Calculated properties

compound	space group	theory	result
Mo4 V5 Zn1	P4/mmm	r2SCAN	imaginary part of the interband dielectric function at 3 eV 22; imaginary part of the interband dielectric function at 5 eV 14
P2 Ta1	C2/m	r2SCAN	imaginary part of the interband dielectric function at 3 eV 16; imaginary part of the interband dielectric function at 5 eV 19
hexagonal C40 TiSi2	-	r2SCAN	imaginary part of the interband dielectric function at 0.5 eV 43; imaginary part of the interband dielectric function at 0.75 eV 28; imaginary part of the interband dielectric function at 1 eV 24; imaginary part of the interband dielectric function at 1.25 eV 26; imaginary part of the interband dielectric function at 1.5 eV 21; imaginary part of the interband dielectric function at 2 eV 17
C1 S1 Zr4	C2/m	r2SCAN	imaginary part of the interband dielectric function at 3 eV 12; imaginary part of the interband dielectric function at 5 eV 9.4
B2 Cd1 O6 Yb2	C2/m	r2SCAN	imaginary part of the interband dielectric function at 3 eV 0.93; imaginary part of the interband dielectric function at 5 eV 0.86
B1 Ba1 Ru2 Sn2	P4/mmm	r2SCAN	imaginary part of the interband dielectric function at 0.5 eV 9.5; imaginary part of the interband dielectric function at 0.75 eV 21; imaginary part of the interband dielectric function at 1 eV 22; imaginary part of the interband dielectric function at 1.25 eV 16; imaginary part of the interband dielectric function at 1.5 eV 19; imaginary part of the interband dielectric function at 2 eV 15
Al1 Fe4 Y1	F-43m	r2SCAN	imaginary part of the interband dielectric function at 3 eV 12; imaginary part of the interband dielectric function at 5 eV 9.2
Cu1 Fe1 Ga1 Ti1	F-43m	r2SCAN	imaginary part of the interband dielectric function at 0.5 eV 54; imaginary part of the interband dielectric function at 0.75 eV 34; imaginary part of the interband dielectric function at 1 eV 28; imaginary part of the interband dielectric function at 1.25 eV 23; imaginary part of the interband dielectric function at 1.5 eV 19; imaginary part of the interband dielectric function at 2 eV 15
B1 Rh3 Sn1	P4/mbm	r2SCAN	imaginary part of the interband dielectric function at 3 eV 11; imaginary part of the interband dielectric function at 5 eV 11
Ba2RhSbO6	Fm-3m	r2SCAN	imaginary part of the interband dielectric function at 3 eV 2.8; imaginary part of the interband dielectric function at 5 eV 4.2
N2 P3 Th4	C2/m	r2SCAN	imaginary part of the interband dielectric function at 3 eV 7.8; imaginary part of the interband dielectric function at 5 eV 9.5
Tb4RhIn	F-43m	r2SCAN	imaginary part of the interband dielectric function at 0.5 eV 78; imaginary part of the interband dielectric function at 0.75 eV 51; imaginary part of the interband dielectric function at 1 eV 41; imaginary part of the interband dielectric function at 1.25 eV 34; imaginary part of the interband dielectric function at 1.5 eV 21; imaginary part of the interband dielectric function at 2 eV 16
Mo6 Ta2 Ti1	P-31m	r2SCAN	imaginary part of the interband dielectric function at 0.5 eV 74; imaginary part of the interband dielectric function at 0.75 eV 50; imaginary part of the interband dielectric function at 1 eV 40; imaginary part of the interband dielectric function at 1.25 eV 39; imaginary part of the interband dielectric function at 1.5 eV 33; imaginary part of the interband dielectric function at 2 eV 25
Ir3 Mn1	I4/mmm	r2SCAN	imaginary part of the interband dielectric function at 3 eV 24; imaginary part of the interband dielectric function at 5 eV 7.3
Ba1 In4 Pt4	P4_2/nmc	r2SCAN	imaginary part of the interband dielectric function at 0.5 eV 91; imaginary part of the interband dielectric function at 0.75 eV 56; imaginary part of the interband dielectric function at 1 eV 45; imaginary part of the interband dielectric function at 1.25 eV 34; imaginary part of the interband dielectric function at 1.5 eV 24; imaginary part of the interband dielectric function at 2 eV 15
Al3 Cu4 Ga1 La2	P-4m2	r2SCAN	imaginary part of the interband dielectric function at 0.5 eV 67; imaginary part of the interband dielectric function at 0.75 eV 39; imaginary part of the interband dielectric function at 1 eV 30; imaginary part of the interband dielectric function at 1.25 eV 23; imaginary part of the interband dielectric function at 1.5 eV 16; imaginary part of the interband dielectric function at 2 eV 13
Ge1 Ni3 Si2 Ti3	P-62m	r2SCAN	imaginary part of the interband dielectric function at 0.5 eV 39; imaginary part of the interband dielectric function at 0.75 eV 32; imaginary part of the interband dielectric function at 1 eV 32; imaginary part of the interband dielectric function at 1.25 eV 31; imaginary part of the interband dielectric function at 1.5 eV 26; imaginary part of the interband dielectric function at 2 eV 20
Ti3NbN4	Pm-3m	r2SCAN	imaginary part of the interband dielectric function at 3 eV 2.0; imaginary part of the interband dielectric function at 5 eV 5.6
As1 Cu1 Zr2	P2_1/m	r2SCAN	imaginary part of the interband dielectric function at 0.5 eV 42; imaginary part of the interband dielectric function at 0.75 eV 25; imaginary part of the interband dielectric function at 1 eV 18; imaginary part of the interband dielectric function at 1.25 eV 15; imaginary part of the interband dielectric function at 1.5 eV 14; imaginary part of the interband dielectric function at 2 eV 13
In2 Mg4 Pd1	Cmmm	r2SCAN	imaginary part of the interband dielectric function at 3 eV 11; imaginary part of the interband dielectric function at 5 eV 2.9
Al2 Sc1 Y4	R-3m	r2SCAN	imaginary part of the interband dielectric function at 3 eV 10; imaginary part of the interband dielectric function at 5 eV 5.2
Ti2Ta2Mo	C2/m	r2SCAN	imaginary part of the interband dielectric function at 0.5 eV 101; imaginary part of the interband dielectric function at 0.75 eV 66; imaginary part of the interband dielectric function at 1 eV 42; imaginary part of the interband dielectric function at 1.25 eV 30; imaginary part of the interband dielectric function at 1.5 eV 28; imaginary part of the interband dielectric function at 2 eV 19
B8 La5 Si2	P4/mbm	r2SCAN	imaginary part of the interband dielectric function at 0.5 eV 38; imaginary part of the interband dielectric function at 0.75 eV 33; imaginary part of the interband dielectric function at 1 eV 22; imaginary part of the interband dielectric function at 1.25 eV 18; imaginary part of the interband dielectric function at 1.5 eV 16; imaginary part of the interband dielectric function at 2 eV 14
Hf3Ni2AuZn3	P-62m	r2SCAN	imaginary part of the interband dielectric function at 0.5 eV 64; imaginary part of the interband dielectric function at 0.75 eV 39; imaginary part of the interband dielectric function at 1 eV 21; imaginary part of the interband dielectric function at 1.25 eV 16; imaginary part of the interband dielectric function at 1.5 eV 19; imaginary part of the interband dielectric function at 2 eV 28